When MoN2Nb [P-3m1, No. 164] is calculated with PBE, the lowest Γ-point phonon frequency excluding acoustic modes (imaginary reported as negative) is 187.9 cm⁻¹.

We ran PBEsol on H2KO3PS [Cm, No. 8] (+3% (100) biaxial strain, out-of-plane dimension fixed) and found that its nearest-neighbor distance averaged over all atoms is 1.512 Å, its shortest K nearest-neighbour distance is 2.887 Å and its longest K bond length in the first coordination shell is 3.257 Å.

We ran PBE on SSeSnZn [P4/mmm, No. 123] and found that its density of states N(E) averaged over approximately EF ± 0.2 eV is 0.232 states/eV per atom and its average Fermi velocity is 8.045 10⁵ m/s.

We ran PBE on Br5Mg4P [P-62m, No. 189] and found that its compression modulus is 28 GPa.